First-principles data

## cubic K₂NiCl₆ (space group Fm3̄m), start: r²SCAN
G₀W₀@r2SCAN results
excess of the least direct gap over the band gap by G0W0 from r2SCAN: 0.03 eV

## zinc-blende InP (space group F-43m)
G₀W₀@r2SCAN results
excess of the least direct gap over the band gap by G0W0 from r2SCAN: 0.00 eV